Calculated properties

We ran WC on P substituting for N in Ti2Mo2CN (I-4m2) (1 in 5) and found that its density of states N(E) averaged over approximately E_F ± 0.4 eV is 0.682 states/eV per atom.

We ran DFT (PBE) on monoclinic Pd3Pt3Si2Ge (Pm) and found that its density of states N(E) averaged over approximately E_F ± 0.4 eV is 0.202 states/eV per atom.

When Al substituting for Si in CoNi3Si8 (Pm-3m) (12.5% Al) is calculated with DFT (PBE) (remark: doubtful), the density of states N(E) averaged over approximately E_F ± 0.4 eV is 0.227 states/eV per atom.

When P at the Se position (PSe) in a sheet of NbSe2 (niobium diselenide) (4.17% P-doped, at an in-plane biaxial strain of +0.5%) is calculated with DFT-LDA, the density of states N(E) averaged over approximately E_F ± 0.4 eV is 0.595 states/eV per atom.

We ran DFT (r2SCAN) on Ge at the C position (GeC) (next to 6 Ta) in trigonal TiTa3Al2C2 (P3m1) (1 out of 8) and found that its density of states N(E) averaged over approximately E_F ± 0.4 eV is 0.355 states/eV per atom.

When La substituting for Ba in BaPd2P2 (P4/mmm) (25% La) is calculated with DFT (PBE), the density of states N(E) averaged over approximately E_F ± 0.4 eV is 0.349 states/eV per atom.

When tetragonal Fe2Co3Cu3 (P4mm) is calculated with DFT (PBEsol), the density of states N(E) averaged over approximately E_F ± 0.4 eV is 0.863 states/eV per atom, the spin polarization near E_F is -48.28 % and the max. atomic spin moment m_s is 2.627 μ_B.

When In at the Sn position (InSn) (site 2 of 4) in orthorhombic La3Sn7 (Cmmm) (7.14% In doping) is calculated with DFT (PBE), the density of states N(E) averaged over approximately E_F ± 0.4 eV is 0.552 states/eV per atom.

We ran DFT (PBE) on L12 LuGa3 (remark: doubtful: the k-mesh, or the interpolation on it, may be too coarse) and found that its density of states N(E) averaged over approximately E_F ± 0.4 eV is 0.350 states/eV per atom.

When B at the C position (BC) (site 1 of 5) in rhombohedral Hf2WTi2C5 (R3m) (20% B doping) is calculated with WC, the density of states N(E) averaged over approximately E_F ± 0.4 eV is 0.302 states/eV per atom.

We ran DFT (PBEsol) on LiCu2P2 (I4/mmm) and found that its density of states N(E) averaged over approximately E_F ± 0.4 eV is 0.202 states/eV per atom.

When substitutional Mg (MgHg) (11-fold site) in hexagonal Hg (elemental mercury) (P6/mmm) (1 out of 27) is calculated with DFT (PBEsol), the density of states N(E) averaged over approximately E_F ± 0.4 eV is 0.273 states/eV per atom.

We ran DFT (PBEsol) on S substituting for Sb (next to 6 Au and 3 Ca) in Ca3Au3PSb2 (P-6) (16.7% S) and found that its density of states N(E) averaged over approximately E_F ± 0.4 eV is 0.158 states/eV per atom.

We ran DFT (PBEsol) on neutral interstitial Hg (Hg_i) in tetragonal HgBa2CuO4 (P4/mmm) (supercell size: 32 atoms) and found that its density of states N(E) averaged over approximately E_F ± 0.4 eV is 0.110 states/eV per atom.

When trigonal AgCuAl3 (P3m1) is calculated with DFT (r2SCAN), the density of states N(E) averaged over approximately E_F ± 0.4 eV is 0.259 states/eV per atom.

We ran DFT-LDA on MoWSi4 (Cmmm) and found that its density of states N(E) averaged over approximately E_F ± 0.4 eV is 0.128 states/eV per atom.

When tetragonal RhCoAl2 (P4/mmm) is calculated with rSCAN, the density of states N(E) averaged over approximately E_F ± 0.4 eV is 0.276 states/eV per atom, the spin polarization near E_F is 37.63 % and the max. atomic spin moment m_s is 0.618 μ_B.

When Hf at the Ti position (HfTi) in tetragonal TiWAl4 (I-4m2) (1 out of 4) is calculated with LAK, the density of states N(E) averaged over approximately E_F ± 0.4 eV is 0.518 states/eV per atom.

When cubic PdPtCu6 (Fm-3m) is calculated with WC, the density of states N(E) averaged over approximately E_F ± 0.4 eV is 0.407 states/eV per atom.

We ran TPSS on Hf4ZrC5 (R-3m) and found that its density of states N(E) averaged over approximately E_F ± 0.4 eV is 0.152 states/eV per atom.

When monoclinic Ni3PtGeSi3 (Pm) is calculated with DFT (PBEsol), the density of states N(E) averaged over approximately E_F ± 0.4 eV is 0.322 states/eV per atom.

When O at the N position (ON) (next to 6 Nb) in trigonal Nb2WCN2 (P3m1) (1 out of 8) is calculated with DFT (PBEsol), the density of states N(E) averaged over approximately E_F ± 0.4 eV is 0.128 states/eV per atom.

When a sheet of HfSn3Te6S2 is calculated with DFT-LDA, the density of states N(E) averaged over approximately E_F ± 0.4 eV is 0.372 states/eV per atom.

We ran DFT (r2SCAN) on Cl substituting for S (site 1 of 2) in Pt3S2Se4 (P3m1) (1 in 8) and found that its density of states N(E) averaged over approximately E_F ± 0.4 eV is 0.199 states/eV per atom.